Q: What does ωB97M-V/SMD//B3LYP-D4 give for the solution-phase (water) oxidation of the Si-C bond of Si(OH)2F-CH3, a low-k organosilicate cluster model, by ethaneperoxoic acid (extra explicit H2O: 3, etchant: 1 mol/L, reaction type: multistep oxidation) (remark: this method missed its lab check; probably too high, as this functional overestimates saddles with a long O-O bond)?
A: The electronic energy of transition state 2 with respect to the isolated reactants, C-O formation, Si-C cleavage and O-O cleavage is 84.3 kJ mol⁻¹.

Task: estimate the ωB97M-V/SMD//B3LYP-D4 result for the aqueous cleavage of the Si-O bond of SiH2(GeH3)-OH (a cluster model of SiGe) by HF with H3O⁺ (3 further explicit waters, etchant at 1 mol/L, its parts already together, associative path) (remark: this method missed its lab check; no saddle was found, so a constrained structure stands in for it).
Answer: electronic energy of the second transition state (Si–O bond breaking) with respect to the isolated reactants -49.5 kJ mol⁻¹

Task: estimate the ωB97M-V/SMD//B3LYP-D4 result for the reaction of the F⁻ ion with Si(SiH3)3-H (a cluster model of Si) in water that breaks the Si-H bond (no additional explicit H2O molecules, 1 mol/L etchant, associative route) (remark: this method missed its lab check; no saddle was found, so a constrained structure stands in for it; with so few waters the separated reactants lie too high, so the etchant seems too reactive).
Answer: electronic energy of the second transition state (Si–H bond breaking) with respect to the isolated reactants 53.7 kJ mol⁻¹